Calculated properties

ScHfZrTi$_5$ [Amm2]
functional: r2SCAN meta-GGA
heat of formation: 0.04 eV/atom

Ag$_4$TeO$_4$S [P2$_1$3]
functional: PET-OMat-S (machine-learned potential)
atomic volume: 17.5 A^3/atom

Ni4In3 [I4/mmm]
functional: MACE-MPA-0 (machine-learned potential)
remark: doubtful: it relaxed to a cell whose proportions differ from the given one's by over 8%; without LO-TO splitting
maximum zone-center phonon frequency (no LO-TO splitting): 176 cm-1

SrLi2SiTe4 [I222]
functional: SOGGA
atomic volume: 28.5 A^3/atom